At the HSE06+D3(BJ)//r2SCAN+rVV10 level, a 2-atom Ru cluster on Si(100)-(2×1), with one NH2 and one H on each dimer, and every NH2 on the same side of the row (lowest form found, including any reaction with the surface) (remark: the same calculation in r2SCAN+rVV10 missed its lab check; an atom lies within the surface; it reacts with the surface, and a lower structure may well be missing; the program warned about an electronic state) shows a binding energy per atom relative to free atoms (positive = bound) of 4.59 eV.